DFT results

At the r2SCAN meta-GGA level, the (-111) surface of Cd31RuSe32 [P1] shows a specific surface energy of 0.45 J m-2.
At the r2SCAN meta-GGA level, the (101) surface of La5Pb4 [Pnma] (remark: perhaps lowered by a distortion) shows a specific surface energy of 0.81 J m-2.
According to r2SCAN meta-GGA, the (010) surface of Mn3RuAl4 [Pmma] has a specific surface energy of 1.66 J m-2.
According to r2SCAN meta-GGA, the (211) face of Ca24ZrTi3O32 [Pm-3m, cubic] (remark: may be polar) has a specific surface energy of 1.55 J m-2.
According to r2SCAN meta-GGA, the (001) face of GdCoSi [P4/nmm, tetragonal] has a specific surface energy of 0.69 J m-2.
At the r2SCAN meta-GGA level, the (10-2) face of Ca7TiIr16O48 [C2/m, monoclinic] shows a specific surface energy of 0.99 J m-2.
According to r2SCAN meta-GGA, the (120) face of La2Sn2O7 [P21/c, monoclinic] (remark: perhaps lowered by a distortion) has a specific surface energy of 0.82 J m-2.
According to r²SCAN+D4, the (100) surface of CuNb4Te2Se6 [C2/m] has a specific surface energy of 0.13 J m-2.